Calculated properties

triclinic Ag4Zn2Si2Se3S5 (space group P1), +4.5% uniaxial deformation along [100], cell otherwise fixed; GW (G0W0@r2SCAN); computed Eg^dir 2.424 eV
TaPO5 (space group P4/nmm), at 5 GPa; HSE12s; computed Eg^dir 6.215 eV
Si3GeSn2 (space group I-4m2), +3% biaxial strain in the (001) plane, other dimensions held; B3LYP; computed Eg^dir 0.715 eV
2H-SnS2 (space group P-3m1); N12-SX; computed Eg^dir 2.795 eV; vs experiment: smallest direct gap 2.88 eV (CdI2 type, single crystal, forbidden direct transitions, optical absorption)
trigonal bismuth oxysulphide (space group P-3m1), under biaxial strain of -1% in the (0001) plane; HSE06 hybrid DFT; computed Eg^dir 2.907 eV; strain energy 1.959 meV per atom; average of the two in-plane principal stresses (tension taken as positive) -1.595 GPa
monoclinic SnBrI (space group C2/m); HSE06 hybrid DFT; computed Eg^dir 2.566 eV
RbCsMgBrCl3 (space group I4mm); LAK; computed Eg^dir 5.411 eV
rhombohedral thallous hexafluorophosphate (space group R-3m), under biaxial strain of +1.6% in the (0001) plane; optB88-vdW; computed Eg^dir 6.009 eV
orthorhombic PbZnS2 (space group Pmn2_1), P = 1 GPa; GLLB-SC; computed Eg^dir 1.682 eV
hexagonal MgGeO2 (space group P6_3mc); MVS; computed Eg^dir 1.880 eV
monoclinic GaPS2Se2 (space group C2); HSE06 hybrid DFT; computed Eg^dir 3.009 eV
monoclinic Sr2CdI6 (space group C2/m); DSH; computed Eg^dir 4.426 eV